{"formula": "TiGeN2O(010) surface", "sg": "Cc", "case": "9.0 Å thick layer", "xc": "HSE06", "nearest-neighbor distance averaged over all atoms [Å]": 1.771, "film thickness t from the outermost nuclear positions [Å]": 8.553, "minimum distance between any two atoms [Å]": 1.718}
{"formula": "Pt3B2(10-10) surface", "sg": "R-3c", "case": "3.4 Å thick layer", "xc": "r2SCAN", "nearest-neighbor distance averaged over all atoms [Å]": 2.054, "film thickness t from the outermost nuclear positions [Å]": 2.605, "minimum distance between any two atoms [Å]": 2.035}
{"formula": "Pd8Al2Sb", "sg": "C2/m", "case": "(100) surface, 13.2 Å film", "xc": "r2SCAN", "nearest-neighbor distance averaged over all atoms [Å]": 2.529, "film thickness t from the outermost nuclear positions [Å]": 11.71, "minimum distance between any two atoms [Å]": 2.471}
{"formula": "NbV3Te8", "sg": "R-3m", "case": "ultrathin sheet, 2-layer slab", "xc": "r2SCAN+D3(BJ)", "nearest-neighbor distance averaged over all atoms [Å]": 2.709, "thickness d from the bottommost to the topmost atom [Å]": 10.50, "mean layer spacing [Å]": 6.891}
{"formula": "CoPd(10-11) surface", "sg": "R-3m", "case": "9.1 Å thick layer", "xc": "PBEsol", "nearest-neighbor distance averaged over all atoms [Å]": 2.467, "film thickness t from the outermost nuclear positions [Å]": 8.537, "minimum distance between any two atoms [Å]": 2.389}
{"formula": "Ga3Bi(10-10) surface", "sg": "P63/mmc", "case": "5.7 Å thick layer", "xc": "PBEsol", "nearest-neighbor distance averaged over all atoms [Å]": 2.899, "film thickness t from the outermost nuclear positions [Å]": 3.724, "minimum distance between any two atoms [Å]": 2.865}
{"formula": "BaRh2Sb", "sg": "R-3m", "case": "(11-20) surface, 9.0 Å film", "xc": "r2SCAN", "nearest-neighbor distance averaged over all atoms [Å]": 2.754, "film thickness t from the outermost nuclear positions [Å]": 6.964, "minimum distance between any two atoms [Å]": 2.582}
{"formula": "PoHgSe2", "sg": "C2/m", "case": "sheet, 4 layers", "xc": "HSE06+D3", "nearest-neighbor distance averaged over all atoms [Å]": 2.589, "thickness d from the bottommost to the topmost atom [Å]": 14.31, "mean layer spacing [Å]": 3.892}
{"formula": "La6Ag5Al(100) surface", "sg": "Cmmm", "case": "7.9 Å thick layer", "xc": "r2SCAN", "nearest-neighbor distance averaged over all atoms [Å]": 3.191, "film thickness t from the outermost nuclear positions [Å]": 5.626, "minimum distance between any two atoms [Å]": 3.110}
{"formula": "YNbIr2Sb2(110) surface", "sg": "Pmn21", "case": "8.0 Å thick layer", "xc": "r2SCAN", "nearest-neighbor distance averaged over all atoms [Å]": 2.607, "film thickness t from the outermost nuclear positions [Å]": 7.246, "minimum distance between any two atoms [Å]": 2.476}
{"formula": "Zn2InSb2", "sg": "P-3m1", "case": "(11-20) surface, 4.3 Å film", "xc": "r2SCAN", "nearest-neighbor distance averaged over all atoms [Å]": 2.686, "film thickness t from the outermost nuclear positions [Å]": 2.848, "minimum distance between any two atoms [Å]": 2.571}
{"formula": "NbO2I", "sg": "Pnma", "case": "ultrathin sheet, 2-layer slab", "xc": "r2SCAN+D3(BJ)", "nearest-neighbor distance averaged over all atoms [Å]": 2.143, "thickness d from the bottommost to the topmost atom [Å]": 17.85, "mean layer spacing [Å]": 10.51}
{"formula": "RuCo2Ni(11-20) surface", "sg": "R3m", "case": "6.3 Å thick layer", "xc": "PBEsol", "nearest-neighbor distance averaged over all atoms [Å]": 2.370, "film thickness t from the outermost nuclear positions [Å]": 5.000, "minimum distance between any two atoms [Å]": 2.302}
{"formula": "florenskyite (TiFeP)", "case": "(001)-oriented surface, 10.1 Å thick layer", "xc": "PBEsol", "nearest-neighbor distance averaged over all atoms [Å]": 2.320, "film thickness t from the outermost nuclear positions [Å]": 8.950, "minimum distance between any two atoms [Å]": 2.222}
{"formula": "Hf3S2SeTe3", "sg": "R3", "case": "ultrathin sheet, 4-layer slab", "xc": "r2SCAN+D3(BJ)", "nearest-neighbor distance averaged over all atoms [Å]": 2.666, "thickness d from the bottommost to the topmost atom [Å]": 22.64, "mean layer spacing [Å]": 6.440}
{"formula": "L10 CoNi(110) surface", "sg": "P4/mmm", "case": "5.1 Å thick layer", "xc": "PBEsol", "nearest-neighbor distance averaged over all atoms [Å]": 2.401, "film thickness t from the outermost nuclear positions [Å]": 3.390, "minimum distance between any two atoms [Å]": 2.391}
{"formula": "Mg6Ga2N(111) surface", "sg": "Fm-3m", "case": "19.8 Å thick layer", "xc": "r2SCAN", "nearest-neighbor distance averaged over all atoms [Å]": 2.317, "film thickness t from the outermost nuclear positions [Å]": 17.46, "minimum distance between any two atoms [Å]": 2.112}
{"formula": "InGa2As2Sb(100) surface", "sg": "I-4m2", "case": "8.4 Å thick layer", "xc": "r2SCAN", "nearest-neighbor distance averaged over all atoms [Å]": 2.523, "film thickness t from the outermost nuclear positions [Å]": 6.876, "minimum distance between any two atoms [Å]": 2.419}
{"formula": "Cs4RuO4", "sg": "I4/m", "case": "(100) surface, 4.3 Å film", "xc": "HSE06", "remark": "not the ground state", "nearest-neighbor distance averaged over all atoms [Å]": 2.350, "film thickness t from the outermost nuclear positions [Å]": 3.802, "minimum distance between any two atoms [Å]": 1.871}
{"formula": "InGaSTe", "sg": "R3m", "case": "ultrathin sheet, 1L", "xc": "r2SCAN+D3(BJ)", "nearest-neighbor distance averaged over all atoms [Å]": 2.588, "thickness d from the bottommost to the topmost atom [Å]": 5.004, "unit-cell parameter a [Å]": 3.986}
{"formula": "Sc2Se3(010) surface", "sg": "Fddd", "case": "10.7 Å thick layer", "xc": "HSE06", "nearest-neighbor distance averaged over all atoms [Å]": 2.633, "film thickness t from the outermost nuclear positions [Å]": 8.908, "minimum distance between any two atoms [Å]": 2.592}
{"formula": "Au6Ag2Ge", "sg": "Cmmm", "case": "(010) surface, 7.0 Å film", "xc": "r2SCAN", "nearest-neighbor distance averaged over all atoms [Å]": 2.771, "film thickness t from the outermost nuclear positions [Å]": 5.030, "minimum distance between any two atoms [Å]": 2.740}
{"formula": "TiTa2Nb6(001) surface", "sg": "C2/m", "case": "15.1 Å thick layer", "xc": "r2SCAN", "nearest-neighbor distance averaged over all atoms [Å]": 2.740, "film thickness t from the outermost nuclear positions [Å]": 13.93, "minimum distance between any two atoms [Å]": 2.585}
{"formula": "Cs2ThCl6(111) surface", "sg": "Fm-3m", "case": "6.2 Å thick layer", "xc": "HSE06", "nearest-neighbor distance averaged over all atoms [Å]": 2.891, "film thickness t from the outermost nuclear positions [Å]": 2.997, "minimum distance between any two atoms [Å]": 2.682}
{"formula": "RbCrSe2(11-20) surface", "sg": "R-3m", "case": "3.8 Å thick layer", "xc": "r2SCAN", "nearest-neighbor distance averaged over all atoms [Å]": 2.692, "film thickness t from the outermost nuclear positions [Å]": 2.915, "minimum distance between any two atoms [Å]": 2.427}
{"formula": "CaSc4Ni5(110) surface", "sg": "P4/mmm", "case": "4.5 Å thick layer", "xc": "r2SCAN", "nearest-neighbor distance averaged over all atoms [Å]": 2.463, "film thickness t from the outermost nuclear positions [Å]": 2.805, "minimum distance between any two atoms [Å]": 2.346}
{"formula": "UBiTe(100) surface", "sg": "P4/nmm", "case": "10.9 Å thick layer", "xc": "PBEsol", "nearest-neighbor distance averaged over all atoms [Å]": 3.082, "film thickness t from the outermost nuclear positions [Å]": 9.208, "minimum distance between any two atoms [Å]": 2.991}
{"formula": "MgIn2(010) surface", "sg": "Cm", "case": "5.0 Å thick layer", "xc": "r2SCAN", "nearest-neighbor distance averaged over all atoms [Å]": 3.035, "film thickness t from the outermost nuclear positions [Å]": 3.479, "minimum distance between any two atoms [Å]": 3.014}
{"formula": "Co2MoSi3(11-20) surface", "sg": "R3m", "case": "5.7 Å thick layer", "xc": "PBEsol", "nearest-neighbor distance averaged over all atoms [Å]": 2.264, "film thickness t from the outermost nuclear positions [Å]": 3.922, "minimum distance between any two atoms [Å]": 2.232}
{"formula": "ordered In0.25Al0.75Sb(010) surface", "sg": "Cm", "case": "4.4 Å thick layer", "xc": "HSE06", "nearest-neighbor distance averaged over all atoms [Å]": 2.640, "film thickness t from the outermost nuclear positions [Å]": 2.905, "minimum distance between any two atoms [Å]": 2.612}
{"formula": "HfSiC2", "sg": "Pmc21", "case": "(010) surface, 18.6 Å film", "xc": "HSE06", "nearest-neighbor distance averaged over all atoms [Å]": 1.942, "film thickness t from the outermost nuclear positions [Å]": 16.30, "minimum distance between any two atoms [Å]": 1.850}
{"formula": "ZrMn2B2", "sg": "I4/mmm", "case": "(100) surface, 6.7 Å film", "xc": "r2SCAN", "nearest-neighbor distance averaged over all atoms [Å]": 2.066, "film thickness t from the outermost nuclear positions [Å]": 5.503, "minimum distance between any two atoms [Å]": 1.676}